Computed values

non-crystalline In–Ga–Zn oxide with [In]:[Ga]:[Zn] = 2:1:2, Zn atom (bonded to 3 O; to 4 O without the defect; 1.68 Å from the defect) at an O vacancy with one H 3.5 Å away (charge -1; as H on metal; the missing O was bonded to 1 In, 1 Ga and 1 Zn; the metals nearest to the vacant site are Zn at 1.7 Å, In at 1.9 Å, In at 2.4 Å, Zn at 3.3 Å and In at 3.4 Å) by DFT-r2SCAN (remark: such values missed their lab check; a learned potential made the glass; it may ionize in a larger cell; metals trap two of the electrons, and in HSE06 such forms are almost never as stable as charge +1) => quadrupole coupling C_Q of ⁶⁷Zn -21.1 MHz, field-gradient asymmetry η 0.25
gas-phase reaction SiHCl$_{2}$NH$_{2}$ + NH$_{3}$ → SiCl$_{2}$(NH$_{2}$)$_{2}$ + H$_{2}$ by PBE0-D3(BJ)//ωB97X-D3(BJ) => reaction enthalpy at 298 K -64.2 kJ/mol
niobium nitride (Nb$_{2}$N) in P$\bar{3}$1m, vanadium atom occupying a Nb lattice site by DFT-r2SCAN (remark: not checked against measurements) => solution energy (against bulk V and bulk Nb) 0.33 eV
gas-phase formation of Mo(CH$_{3}$)$_{3}$F$_{3}$ and Al(CH$_{3}$)$_{2}$F from Mo(CH$_{3}$)$_{2}$F$_{4}$ and Al(CH$_{3}$)$_{3}$ via ligand exchange by r²SCAN-D4//ωB97X-D3(BJ) (remark: not checked against measurements) => reaction enthalpy at 298 K -53.1 kJ/mol
Ir in Fm$\bar{3}$m, Cu solute atom at the (111) surface, unreconstructed vicinal (332) surface, close-packed B-type steps (triangular microfacet), terrace width 12.5 Å, Cu adatom in an fcc hollow site on the terrace, one per 8.1 Å of step length by DFT-PBEsol (remark: converged only to about 0.04 eV) => change in the work function from the clean surface's -0.51 eV
monoclinic HfO$_{2}$ in P2$_{1}$/c, defect pair of a Ba atom occupying a Hf lattice site and a S atom occupying an O lattice site, charge -1, spin 1/2, on the O site with 3 Hf at a mean 2.08 Å, about C1 symmetry, nucleus: O with 4 Hf at 2.14 to 2.29 Å, 2.89 Å from the atom with the most spin by r²SCAN on HSE06 geometries (remark: this charge is never the stable one) => quadrupole coupling eQVzz/h of ¹⁷O -1.08 MHz, net spin on the atom (in its Voronoi cell) 0.013 electrons
gas-phase dissociative ionization e⁻ + In(OH)(Me-amd)2 → In(Me-amd)2 + OH⁺ + 2 e⁻, Me-amd: N,N'-dimethylacetamidinato by PBE0-D3(BJ)//ωB97X-D3(BJ) (remark: not checked against measurements) => thermochemical threshold energy at 0 K 16.74 eV
parallel bilayer GaS sliding from the AbbA BccB to the AbbA CaaC configuration, under +2% biaxial strain, stacking listed bottom to top, anions in uppercase by optB86b-vdW (remark: the same calculation in r2SCAN+rVV10 missed its lab check) => width of a shear domain wall (Frenkel-Kontorova model) 3.99 nm
non-crystalline Zn$_{2}$SiO$_{4}$, reaction Si-O + HCl → Si-Cl + H-O of one molecule with one Si-O bond, reaction at Si in 4-fold O coordination, cleaving a representative 1.63 Å bond to O that is linked to 1 Si and 2 Zn at 122° and 129° to the cleaved bond by rev-vdW-DF2 on r²SCAN+rVV10 geometries (remark: the same calculation in r2SCAN+rVV10 missed its lab check on reaction energies; a learned potential made the glass; other bonds change too; the search is unsure in glasses with a metal; the molecule falls apart with no barrier) => reaction energy (from the free gas and the empty glass, negative if favourable) 1.60 eV
F-terminated m-ZrO$_{2}$($\bar{1}$11) (18.0 F nm⁻²), ligand transfer F* + In(CH3)3 → CH3* + InF(CH3)2, which hands CH3 to a top Zr atom (originally bonded to 5 F and 3 O), 1.33 nm² surface cell by transition-state theory on rev-vdW-DF2//r²SCAN+rVV10 (remark: r2SCAN+rVV10 missed its lab check on barriers; a lower path may exist; the products lie above the transition state; the starting site has a lower form; the surface is metastable, as it has a lower form) => log10 of the rate of crossing the barrier in s⁻¹ (from the gas at 1 Torr, per free site, 150 °C) -1.8, log10 of the rate of crossing the barrier in s⁻¹ (from the gas at 1 Torr, per free site, 250 °C) -1.6, log10 of the rate of crossing the barrier in s⁻¹ (from the gas at 1 Torr, per free site, 350 °C) -1.5, log10 of the rate constant of crossing the barrier in s⁻¹ (from the adsorbed state, 150 °C) 5.7, log10 of the rate constant of crossing the barrier in s⁻¹ (from the adsorbed state, 250 °C) 6.7, log10 of the rate constant of crossing the barrier in s⁻¹ (from the adsorbed state, 350 °C) 7.4
freestanding (110)-oriented rutile SnO$_{2}$ (P42/mnm) film 6 cation layers thick, bare 2×1 slab cell with 2 N on O sites and 1 vacant O site per 43 Å² cell, dopants in the outermost cation layer by PBEsol on r²SCAN+rVV10 geometries (remark: the same calculation in r2SCAN+rVV10 missed its lab check) => segregation energy from the film's middle (negative if favorable) -1.083 eV per N
the gas-phase dissociative ionization e⁻ + Cu(MeCp)2 → Cu(MeCp)⁺ + MeCp + 2 e⁻ by PBE0-D3(BJ)//ωB97X-D3(BJ) (remark: not checked against measurements) => thermochemical threshold energy at 0 K 9.32 eV
ordered Ga$_{0.875}$Al$_{0.125}$As in F$\bar{4}$3m, Ir atom occupying an Al lattice site, atomically ordered alloy by DD-RSH-CAM => distance from the Ir atom to its nearest neighbour, As (charge -1) 2.35 Å, displacement of the Ir atom from the lattice site (charge -1) 0.15 Å, distance from the Ir atom to its nearest neighbour, As (charge -2) 2.38 Å, displacement of the Ir atom from the lattice site (charge -2) 0.15 Å
regular As-As bond near the Al$_{2}$O$_{3}$/As-terminated GaAs(001) interface, 1.0 Å into the GaAs from interface 1, the upper As-terminated (001) face of GaAs against Al2O3, at a site bonded to 1 As + 2 Ga by DFT-HSE06 (remark: one site in one model; shallow levels aren't counted) => stable charge across the gap of GaAs 0.00 e
subsurface F_i beneath Si/Ti-terminated Ti$_{5}$Si$_{3}$(0001), 2.1 F/nm², most stable site at depth ≤ 2.15 Å by RPBE on rescaled rev-vdW-DF2 geometries (remark: the same calculation in rev-vdW-DF2 missed its lab check on pure metals; not fully relaxed; reference state: not fully relaxed) => energy relative to F on the surface 1.68 eV
alpha-quartz SiO$_{2}$, defect pair of a B atom occupying a Si lattice site and interstitial Cu, μ$_{tot}$(q = +1) = 1 μB, μ$_{tot}$(q = 0) = 0 μB by HISS (remark: such barriers missed their lab check, and real ones can be far lower) => Marcus capture barrier (hole capture at charge 0) 0.76 eV
GaN(10$\bar{1}$0) with all Ga on-top sites singly occupied by NH$_{2}$ and all N on-top sites by H, band of the Ga-N stretch of NH2 bonded to Ga (mixed with the antisymmetric Ga-N stretch of NH bonded to three Ga; 6 modes per cell), cell area 1.0 nm² by DFT-PBEsol => harmonic wavenumber (intensity-weighted mean) 596 cm-1
beta-Ga$_{2}$O$_{3}$ in C2/m, Ca atom occupying a Ga lattice site, charge +1, spin 1, on the Ga site with 6 O at a mean 2.00 Å, about C1 symmetry, nucleus: O with 2 Ga at 1.88 Å and 1 Ca at 2.24 Å, 3.45 Å from the atom with the most spin by DFT-HSE06 => principal ¹⁷O hyperfine value (smallest in size) 4.71 MHz, principal ¹⁷O hyperfine value (middle in size) 5.48 MHz, principal ¹⁷O hyperfine value (largest in size) -131 MHz, core-polarization part of the isotropic ¹⁷O hyperfine coupling 38.6 MHz
(2×1)-reconstructed Si(100) surface with each dimer capped by one NH$_{2}$ and one H and all NH$_{2}$ on the same side of the row, band of the C-H stretch of CH2 bonded to C and N (the higher in wavenumber of 2 such; 3 modes per cell) at the reacting site after the step N-H* + Hf(NEtMe)4 → N-Hf(NEtMe)3* + HNEtMe, cell area 1.2 nm² by r²SCAN+rVV10 (remark: not checked against measurements; the product may have lower forms) => infrared intensity (per cell, field normal to the surface) 12 km/mol
N adsorbed on clean Nb(110), coverage 13.0 nm⁻², removal of one surface atom as Nb(g), 0.92 nm² surface cell by rev-vdW-DF2//r²SCAN+rVV10 (remark: not checked against measurements; a rebuilt layer, which a real surface needn't reach; an upper bound) => removal energy (at the easiest site found, with any ligands taken from the surface) 8.76 eV
In-Zn-O in the amorphous phase (In:Zn at. ratio 2:1), O atom (bonded to 3 In and 1 Zn at 2.07 to 2.21 Å), pristine structure from quench run 6 by DFT-r2SCAN (remark: such values missed their lab check; a learned potential made the glass) => quadrupole coupling C_Q of ¹⁷O -2.67 MHz, field-gradient asymmetry η 0.82
orthorhombic Pca2_1 Hf$_{0.5}$Zr$_{0.5}$O$_{2}$ with Al and Gd on 3.12% and 3.12% of the cation sites and compensating V_O on 1.56% of the O sites, mechanically free, single SQS configuration Hf$_{15}$Zr$_{15}$AlGdO$_{63}$, uniform polarization flip, spacer layers turn polar and polar layers turn into spacers by r²SCAN+rVV10 (remark: not checked against measurements; the band's highest image may be no saddle; another path to the same state is lower) => switching barrier 89.7 meV per formula unit
SiMe3(NHSiMe3) adsorbed on bare TiN(111), ending in Ti, coverage 0.68 × 10¹⁴ cm⁻², molecular state by r²SCAN+rVV10 (remark: the slab's magnetism is unchecked; the slab's magnetism is probably much exaggerated; at best metastable, as a reacted form is lower in r2SCAN+rVV10) => net Bader charge on the adsorbate -0.55 e, work function change on adsorption -1.28 eV, magnitude of the adsorbate's Hirshfeld spin moment 0.81 μB
Ga-Zn-O in the amorphous phase (Ga:Zn at. ratio 1:5), O atom (bonded to 4 Zn; 3.15 Å from the defect) at interstitial H (charge +1; as a hydroxyl; nearest metals Zn at 2.3 Å, Zn at 2.5 Å, Zn at 2.5 Å, Zn at 2.6 Å and Zn at 2.7 Å) by HSE06 on r²SCAN geometries (remark: such values missed their lab check; a learned potential made the glass) => quadrupole coupling C_Q of ¹⁷O -1.68 MHz